{"compound": "gas-phase ion-pair formation e⁻ + GeEt3 → GeEt2⁻ + C2H5⁺ + e⁻", "method": "B2GP-PLYP-D3(BJ)//ωB97X-D3(BJ)", "remark": "not checked against measurements", "0 K thermochemical threshold energy [eV]": 9.43}
{"compound": "monoclinic HfO2", "system": "N-N pair (N_O–N_O), charge +2, at a 3-fold site of O, C1 symmetry, local vibrational mode: the only one, mainly a stretch of N-N", "method": "PBEsol at r²SCAN's lattice", "remark": "its lab check passed, but had no case like this; the ground state's spin is unsure", "harm. freq. [1/cm]": 1442}
{"compound": "dissociation of CF3CH2I⁻ into CF3CH2 and I⁻ in the gas phase", "system": "parent molecule: 1,1,1-trifluoro-2-iodoethane", "method": "ωB97M-V//ωB97X-D3(BJ)", "remark": "not checked against measurements", "dissociation energy (T = 0 K) [eV]": 0.43}
{"compound": "gaseous Mg(NMe2)(OH)⁻", "system": "doublet, anion of: (dimethylamido)(hydroxo)magnesium", "method": "ωB97X-D3(BJ)", "magnesium–nitrogen distance [angstrom]": 1.964, "magnesium–oxygen distance [angstrom]": 1.881, "N–Mg–O angle [degrees]": 119}
{"compound": "gaseous TeI⁺", "system": "triplet, cation of: tellurium monoiodide", "method": "ωB97X-D3(BJ)", "tellurium–iodine distance [angstrom]": 2.521}
{"compound": "SiO2(101) (α-cristobalite, single SiOH: 4.9 nm⁻²)", "system": "C atom (in C9H23HfN2O; bonded to 2 H, N and C; one of 2 alike) of the adsorbed product of the step O-Hf(NEtMe)3* + iPrOH → O-Hf(NEtMe)2(OiPr)* + HNEtMe (earlier: Hf(NEtMe)4 binds at O-H and loses NEtMe as HNEtMe), adsorbate coverage of 0.61 per nm²", "method": "HSE06 ΔSCF on r²SCAN+rVV10 geometries", "remark": "not checked against measurements; the product may have lower forms", "C 1s chemical shift referenced to the carbon atom bonded to 2 H, N and C in the free tetrakis(ethylmethylamido)hafnium molecule [eV]": -0.25}
{"compound": "O loss from adsorbed MoO(OH)Cl2 to give Mo(OH)Cl2* and O* on β-Mo2N(001) with Mo/N termination", "method": "harmonic transition-state theory on optB88-vdW//rev-vdW-DF2", "remark": "the same calculation in rev-vdW-DF2 missed its lab check on barriers; the program warned about an electronic state", "200 °C forward rate constant, log10(k/s⁻¹)": -3.2, "300 °C forward rate constant, log10(k/s⁻¹)": -0.2, "400 °C forward rate constant, log10(k/s⁻¹)": 1.8, "log10(k_rev/s⁻¹) at 300 °C, per site at unit coverages": 7.7}
{"compound": "CH3CH2CH2CH3* on Si-terminated C54-TiSi2(111)", "method": "rev-vdW-DF2", "remark": "this method missed its lab check on binding energies", "G_ads (harmonic), 10 Pa, 200 °C [eV]": 0.73, "G_ads (harmonic), 10 Pa, 300 °C [eV]": 0.95, "G_ads (harmonic), 10 Pa, 400 °C [eV]": 1.17}
{"compound": "bare Al(111)", "system": "O atom (in Cl2MoO; bonded to Mo, and to Al of the surface) of the adsorbed product of the step MoO2Cl2 → MoOCl2* + O*, coverage 0.91 per nm²", "method": "r²SCAN+rVV10", "remark": "the product may have lower forms", "oxygen–molybdenum bond length [angstrom]": 1.84, "bond length between adsorbate O and surface Al [angstrom]": 1.79, "height z (z = 0 at the top heavy atom of the adsorbate-free surface) [angstrom]": 2.4}
{"compound": "gaseous W(SiH3O)2Cl2", "method": "r²SCAN-D4//ωB97X-D3(BJ)", "remark": "strong spin-orbit coupling is left out", "energy of the singlet state with respect to the triplet state [kJ/mol]": 1.2}
{"compound": "α-TeO2", "space_group": "P41212", "system": "Cl on O's site", "method": "r²SCAN with HSE06 band edges", "remark": "the host's gap may be too narrow; the carriers probably lie mostly on the host's atoms; this method missed its lab check", "(-/+) level relative to the valence band maximum [eV]": 3.02, "(-/+) level's depth below the conduction band minimum [eV]": 1.15}
{"compound": "amorphous Ga-Zn oxide (Ga:Zn = 1:1)", "system": "O atom (bonded to 1 Ga and 2 Zn at 1.77 to 2.06 Å), defect-free, quenched sample 2", "method": "r2SCAN", "remark": "such values missed their lab check; a learned potential made the glass", "¹⁷O quadrupole coupling C_Q (eQV_zz/h) [MHz]": -4.41, "electric-field-gradient (EFG) asymmetry η": 0.85}
{"compound": "H_i in a-In-Ga-Zn-O (In:Ga:Zn = 5:1:3)", "system": "168-atom supercell, sample 3", "method": "HSE06", "remark": "a learned potential made the glass; the activation energy is too high, to judge by measurements", "long-range migration barrier from the lowest-energy site, charge state +1 [eV]": 1.42}
{"compound": "the reaction H2* + O* → OH* + H* on Mo(321)", "method": "rev-vdW-DF2", "remark": "not checked against measurements", "reaction energy with each species adsorbed separately [eV]": -0.31}
{"compound": "the gas-phase dissociative ionization e⁻ + HfCl3(OtBu) → HfCl3 + OtBu⁺ (rearranged) + 2 e⁻", "method": "ωB97M-V//ωB97X-D3(BJ)", "remark": "not checked against measurements", "0 K thermochemical threshold energy [eV]": 11.36}
{"compound": "amorphous oxide of Ga and Zn in the atomic ratio 1:5", "system": "O atom (neighbours Ga at 1.85 Å (which has 4 O), Zn at 1.97 Å (4 O), Zn at 2.00 Å (3 O), Zn at 2.41 Å (5 O); 3.09 Å from the defect) at an O vacancy (charge +1; the missing O was bonded to 4 Zn; nearest metals Zn at 1.5 Å, Zn at 2.0 Å, Zn at 2.0 Å, Zn at 2.9 Å and Zn at 3.5 Å)", "method": "HSE06 on r²SCAN geometries", "remark": "not checked against measurements; a learned potential made the glass; this form is never the stable one in HSE06", "A_iso(¹⁷O) [MHz]": -18.3, "smallest-magnitude principal value of the ¹⁷O hyperfine tensor [MHz]": -11.1, "intermediate-magnitude principal component of the oxygen-17 hyperfine interaction [MHz]": -11.2, "principal ¹⁷O hyperfine coupling constant of largest magnitude [MHz]": -32.7}
{"compound": "the reaction Al(C2H5)2* + ScCl3* → Al(C2H5)2Cl* + ScCl2* on Al/Sc-terminated Al3Sc(111)", "method": "rev-vdW-DF2", "remark": "this method puts whole depositions too far uphill", "reaction energy with each species adsorbed separately [eV]": 0.72}
{"compound": "low-density non-crystalline InGaZnO4 (mass density 4.75 g/cm³)", "system": "Zn atom (bonded to 4 O; 2.68 Å from the defect) at interstitial H (charge -1; as a hydroxyl; nearest metals Ga at 2.4 Å, In at 2.5 Å, Zn at 2.7 Å, In at 2.9 Å and In at 3.0 Å)", "method": "r2SCAN", "remark": "not checked against measurements; a learned potential made the glass; metals trap two of the electrons, and in HSE06 such forms are almost never as stable as charge +1; without the cell's charged background, about 0.2 eV higher per unit of positive charge; with the core hole its sign may differ", "Zn 1s binding energy shift in the initial-state approximation, relative to the Zn mean in the pristine film [eV]": -0.29, "Zn 1s BE shift (initial state only, same atom, defective minus pristine) [eV]": -0.43}
{"compound": "the gas-phase reaction Al(tBu)Cl2 → AlCl2 + tBu", "method": "a collision-limit estimate on r²SCAN-D4//PBE0-D3(BJ)", "remark": "not checked against measurements", "upper limit of log10 k∞ (k∞ in s⁻¹) at 200 °C": -9.5, "upper limit of log10 k∞ (k∞ in s⁻¹) at 300 °C": -4.5, "upper limit of log10 k∞ (k∞ in s⁻¹) at 400 °C": -1.1}
{"compound": "amorphous 1:1:4 indium-gallium-zinc oxide", "system": "O atom (bonded to 1 In and 3 Zn; 3.25 Å from the defect) at an O vacancy holding two H (charge +2; as one H on metal and a hydroxyl; the missing O was bonded to 4 Zn; nearest metals Zn at 2.0 Å, Zn at 2.3 Å, Zn at 2.3 Å, Zn at 2.3 Å and Zn at 3.5 Å)", "method": "r2SCAN", "remark": "such values missed their lab check; a learned potential made the glass", "¹⁷O quadrupole coupling C_Q (eQV_zz/h) [MHz]": 1.64, "electric-field-gradient (EFG) asymmetry η": 0.75}
{"compound": "W in place of one Si atom 0.4 Å below the Si-terminated TaSi2(10-12) surface", "method": "r²SCAN+rVV10 on rescaled rev-vdW-DF2 geometries", "remark": "the same calculation in rev-vdW-DF2 missed its lab check on pure metals", "W-for-Si substitution energy vs. solid tungsten and silicon [eV]": 3.01, "segregation energy ΔE_seg referenced to a like site 4.2 Å beneath the surface (negative values favour this site) [eV]": 0.54}
{"compound": "polar orthorhombic (space group No. 29) ZrO2 with Si on 3.12% of cation sites and uncompensated V_O on 3.12% of the O sublattice", "system": "fully relaxed, one Zr31SiO62 SQS, uniform shift-across (SA) switching path through Pbcm, O passing through the cation planes", "method": "PBEsol", "remark": "the same calculation in r2SCAN+rVV10 missed its lab check; real films switch at far lower fields", "theoretical intrinsic coercivity from the steepest slope of the polarization-reversal path, forward [MV/cm]": 14.7, "backward-switching intrinsic Ec, from the steepest gradient of the energy–polarization path [MV/cm]": 14.1}
{"compound": "an isolated pair of neutral P and Cs atoms", "system": "lowest electronic state found, relative to the separate atoms", "method": "scalar-relativistic LDA", "remark": "not checked against measurements", "interatomic potential energy U(r) at r = 0.6 Å [eV]": 879.5, "interatomic potential energy U(r) at r = 0.7 Å [eV]": 532.3, "interatomic potential energy U(r) at r = 0.8 Å [eV]": 337.8, "interatomic potential energy U(r) at r = 0.9 Å [eV]": 226.9, "interatomic potential energy U(r) at r = 1 Å [eV]": 157.9, "interatomic potential energy U(r) at r = 1.1 Å [eV]": 108.9}
{"compound": "N-for-O substitution in amorphous In-Zn oxide with 5 In to every 1 Zn", "system": "O site, d(In–O) = 2.06, 2.13, 2.24 Å in the defect-free cell", "method": "HSE06", "remark": "a learned potential made the glass; not checked against measurements, and a related check on crystals missed; a single hole may be bound too weakly; one site in one model; includes a lasting rearrangement of the glass", "(0/+) level's depth below the conduction band minimum [eV]": -0.23, "(0/+) level relative to the valence band maximum [eV]": 2.12}
{"compound": "(2×2)-O/Ru(0001) (0.25 ML, hcp hollow)", "system": "Ru atom (in C8H10O2Ru; bonded to 6 C, and to 2 Ru of the surface) of the adsorbed product of the step Ru(dmbd)(CO)3 → Ru(dmbd)(CO)2* + CO* (dmbd = 2,3-dimethylbutadiene), adsorbate coverage of 0.99 per nm²", "method": "r²SCAN+rVV10", "remark": "the product may have lower forms", "d_min(Ru–C) [angstrom]": 1.91, "largest bond length d(Ru–C) [angstrom]": 2.23, "shortest bond length Ru-Ru (to the surface) [Å]": 2.68, "longest bond length Ru-Ru (to the surface) [Å]": 2.69, "height z (z = 0 at the top heavy atom of the adsorbate-free surface) [angstrom]": 1.2}
{"compound": "N_O in amorphous In-Ga-Zn-O (In:Ga:Zn = 4:1:1)", "system": "first coordination shell of the O site before defect formation: Ga 1.98 Å, Zn 2.05 Å, In 2.11 Å, In 2.21 Å", "method": "r2SCAN", "remark": "a learned potential made the glass; not checked against measurements, and a related check on crystals missed; a single hole may be bound too weakly; one site in one model; may include the glass's own relaxation; includes a lasting rearrangement of the glass", "U_eff [eV]": -0.41}
{"compound": "gas-phase dissociative electron attachment e⁻ + SeCl(SMe) → Se(SMe) + Cl⁻", "method": "PBE0-D3(BJ)//ωB97X-D3(BJ)", "remark": "not checked against measurements", "0 K thermochemical threshold energy [eV]": -1.13}
{"compound": "second transition state in the aqueous cleavage of the Zn-O bond of Zn(OH)(H2O)2-OGa(OH)2(H2O) (a cluster model of an oxide of In, Ga, Zn or Sn, such as IGZO or ITO) by HCl", "system": "3 further explicit waters, etchant at 1 mol/L, its parts already together, a path on which the metal first binds the new group; at this point: Zn-O breaks", "method": "ωB97M-V/SMD//B3LYP-D4", "WBI(Zn–O_leaving)": 0.04, "net atomic charge of the zinc centre from intrinsic atomic orbitals [e]": 1.52, "intrinsic atomic orbital (IAO) charge of the departing oxygen [e]": -0.91}
{"compound": "a bilayer of WSSe (Se-W-S from the bottom) on MoSe2 in AbA CaC stacking", "system": "sites lettered from the bottom, anions in capitals, strained to a common lattice", "method": "optB86b-vdW", "remark": "not checked against measurements", "valence band edge referenced to the upper vacuum level [eV]": -5.846, "conduction-band minimum (CBM) measured from the upper-surface vacuum level [eV]": -4.632}
{"compound": "intermediate of the gas-phase silylation Rh(CH2CHCHCH2)Cp + SiH4 → Rh(CH2CHCHCH2)(SiH3) + CpH", "system": "singlet, whose only reacting bonds are the old Rh-C and the new Rh-Si, off the path", "method": "PW6B95-D3(BJ)//ωB97X-D3(BJ)", "remark": "not checked against measurements", "relative enthalpy ΔH at 298 K (isolated reactants taken as zero) [kJ/mol]": -15.6}
{"compound": "gas-phase dissociative electron attachment e⁻ + AlMe2(nPr) → AlMe2 + nPr⁻", "method": "PBE0-D3(BJ)//ωB97X-D3(BJ)", "remark": "not checked against measurements", "0 K thermochemical threshold energy [eV]": 3.33}
{"compound": "(2×1) Si(100) with H on every dimer atom, one each", "system": "etch step (*Si)2(*SiH)SiF + HF(g) + NH3(g) → (*Si)2SiF2 + *SiH2 + NH3(g) (HF breaking the Si-Si dimer bond, with NH3 as the proton's relay), lateral cell area of 1.18 nm²", "method": "RPBE//r²SCAN+rVV10", "remark": "not checked against measurements", "combined adsorption energy of the two reactant molecules before reaction (negative = exothermic) [eV]": -0.42, "ΔEr from isolated reactants to desorbed products [eV]": -0.97, "reaction energy before product desorption, relative to the separated reactants [eV]": -0.85, "desorption energy of the volatile product [eV]": -0.12}